When the reaction cyclo[CH2CHCHCHCHCH]* → C6H6* + H* on Rh(111) is calculated with harmonic transition-state theory on r²SCAN+rVV10//rev-vdW-DF2 (remark: the same calculation in rev-vdW-DF2 missed its lab check on barriers; the slab's lower magnetic state isn't used), the log10 of the forward rate constant in s⁻¹ (200 °C) is 10.4, the log10 of the forward rate constant in s⁻¹ (300 °C) is 10.9, the log10 of the forward rate constant in s⁻¹ (400 °C) is 11.2 and the log10 of the backward rate constant in s⁻¹ (300 °C, per site at unit coverages) is 4.3.
When an ordered monolayer of the carboxylic acid C7H6O2 (R-COOH → RCOO* + ½ H2, R = phenyl) on adsorbate-free Cu(100) surface (5.26 molecules per nm², 2 per cell) is calculated with BEEF-vdW on rev-vdW-DF2 geometries (remark: this kind of calculation missed its lab check; such changes were mostly too negative), the change in work function on coating is -1.12 eV.
When atomic Si adsorbed on Ru(0001) precovered with 15.7 Si per nm² (1.02 nm² cell) is calculated with optB88-vdW//rev-vdW-DF2 (remark: the same calculation in rev-vdW-DF2 missed its lab check on clean surfaces; the layer is metastable), the formation energy (against SiH4(g) and H2(g)) is -0.38 eV and the change in adsorption energy from the clean surface (positive if weaker) is 0.76 eV.
We ran CCSD(T)//ωB97X-D3(BJ) on the gas-phase dissociative ionization e⁻ + Pd(allyl)(OH) → Pd(allyl)⁺ + OH + 2 e⁻ (remark: not checked against measurements) and found that its thermochemical threshold energy at 0 K is 9.86 eV.
When an O atom (neighbours Ga at 1.91 Å (which has 4 O), Ga at 1.97 Å (4 O), Ga at 2.10 Å (4 O); 1.66 Å from the defect) at an O vacancy (charge +1; the missing O was bonded to 3 Ga; nearest metals Ga at 1.8 Å, Ga at 1.8 Å, Ga at 2.0 Å, Ga at 3.3 Å and Ga at 3.5 Å) in amorphous In-Ga oxide (In:Ga = 1:5) is calculated with HSE06 on r²SCAN geometries (remark: not checked against measurements; a learned potential made the glass; this form is never the stable one in HSE06), the isotropic ¹⁷O hyperfine coupling is -98.0 MHz, the principal ¹⁷O hyperfine value (smallest in size) is -88.0 MHz, the principal ¹⁷O hyperfine value (middle in size) is -88.0 MHz and the principal ¹⁷O hyperfine value (largest in size) is -119 MHz.
We ran rev-vdW-DF2 on the band of the torsion of SiH bonded to Si (mixed with the bend of H bonded to two Si; one mode per cell) at the reacting site after the step SiH2CH3* → SiH* + CH4(g) (at two bonded surface atoms (Si-SiH2CH3 and Si-H)) on otherwise H-terminated Si(110) (1.3 nm² cell) (remark: not checked against measurements; the product may have lower forms) and found that its infrared intensity (per cell, field normal to the surface) is 1.9 km/mol.
When a substrate-free layer, 0.8 nm thick, parallel to the (110) plane of CoAl (cobalt monoaluminide) (Pm-3m) (4 atomic layers, with 8.9 F atoms/nm² adsorbed in an ordered layer on the top face, 300 K, current along [001]) is calculated with PBEsol (remark: not checked against measurements), the ballistic conductance per width (Fermi level shifted by -0.2 eV) is 11.1 G₀/nm, the ballistic conductance per width (Fermi level shifted by -0.1 eV) is 10.3 G₀/nm, the ballistic conductance per width (Fermi level shifted by +0.1 eV) is 7.85 G₀/nm and the ballistic conductance per width (Fermi level shifted by +0.2 eV) is 6.69 G₀/nm.
We ran LDA on rescaled PBEsol geometries on a (112) slab of Al3Sc (scandium trialuminide) (L12 structure, unreconstructed, vicinal to (111), lowest-energy edge termination in PBEsol at midway chemical potentials, whose least coordinated atom is Sc with 7 neighbours, with 0.33 more Sc atoms per period than the crystal and its terraces would have) (remark: not checked against measurements) and found that its work function is 4.03 eV.
When La in place of Hf at the head-to-tail 90° domain wall on (011) in polar orthorhombic (Pca21) Hf0.5Zr0.5O2 (a twin that exchanges b and c, by the operation (a,c,b), cations ordered in planes that alternate along a, charge -1, defect at (0, 0, 0) of the non-polar parent's cell, one defect per 75 Å² of wall) is calculated with r²SCAN on r²SCAN+rVV10 geometries (remark: not checked against measurements; the periodic cell distorts the wall's potential step; the wall slides freely from some places; uncorrected for its images' field, which can attract the wall), the binding energy to the wall (positive if they attract) is 0.168 eV.
We ran r²SCAN+rVV10 on isolated Sn atom on suspended pristine bilayer SiO2 (hexagonal) (where it lands) and found that its Bader charge of Sn is 0.03 e, its Hirshfeld moment of Sn is 1.82 μB, its net spin moment is 2 μB and its shortest Sn-O distance is 2.71 Å.
We ran r2SCAN on a Ga atom (with a share of the trapped electrons; neighbours O at 1.90, 1.99, 2.00 and 2.20 Å; nearest metal Zn at 2.45 Å; 2.6 Å from the defect) at interstitial H (charge -1; as a hydroxyl; nearest metals Ga at 2.5 Å, Ga at 2.6 Å, Ga at 2.6 Å, Ga at 2.6 Å and In at 2.6 Å) in amorphous In-Ga-Zn oxide (In:Ga:Zn = 1:2:1) (remark: a learned potential made the glass; metals trap two of the electrons, and in HSE06 such forms are almost never as stable as charge +1) and found that its gain of s electrons in the atom's sphere (relative to the same atom without the defect) is 0.08.
When the gas-phase reaction SrCp2 → SrCp + Cp is calculated with a collision-limit estimate on CCSD(T)//PBE0-D3(BJ) (remark: not checked against measurements), the log10 of an upper bound on the high-pressure rate constant in s⁻¹ (200 °C) is -22.8, the log10 of an upper bound on the high-pressure rate constant in s⁻¹ (300 °C) is -15.5 and the log10 of an upper bound on the high-pressure rate constant in s⁻¹ (400 °C) is -10.4.
We ran RPBE ΔSCF on r²SCAN+rVV10 geometries on a Cl atom (bonded to Si, and to Ti of the surface; Cl-Si 2.45 Å, Cl-surface Ti 2.42 Å; one of 2 alike) of intact adsorbed Si2Cl6 on bare (001) surface of C54-TiSi2 (coverage 0.64 per nm²) (remark: not checked against measurements; the thin slab distorts; the surface is metastable, as it has a lower form; partly dissociated, with a bond stretched by over 18%; at best metastable, as a reacted form is lower; a bond of the surface opens) and found that its core-level Cl 2p3/2 binding-energy shift (relative to Cl bonded to Si in gaseous Si2Cl6, after adding the adsorbate-free surface's work function) is -3.80 eV.
When the F-transfer step from adsorbed SiF2 to the Mo(321) surface, SiF2* → SiF* + F* is calculated with r²SCAN+rVV10//rev-vdW-DF2 (remark: the same calculation in rev-vdW-DF2 missed its lab check), the activation barrier from the adsorbed reactant is 0.21 eV and the energy of the transition state relative to the gas-phase reactant is -3.32 eV.
When an In atom (bonded to 5 O; 2.91 Å from the defect) at an O vacancy holding two H (charge 0; as two H on metals; the missing O was bonded to 3 In and 1 Zn; nearest metals Zn at 1.9 Å, In at 2.1 Å, In at 2.2 Å, In at 2.7 Å and Zn at 3.2 Å) in a-In-Zn-O (cation ratio In:Zn = 1:1) is calculated with LAK on r²SCAN geometries (remark: such values missed their lab check, which had only other elements; a learned potential made the glass), the quadrupole coupling C_Q of ¹¹⁵In is 207 MHz.
We ran B2GP-PLYP-D3(BJ)//ωB97X-D3(BJ) on the gas-phase DEA reaction WO3 + e⁻ → WO2 + O⁻ (remark: not checked against measurements) and found that its thermochemical threshold energy at 0 K is 4.97 eV.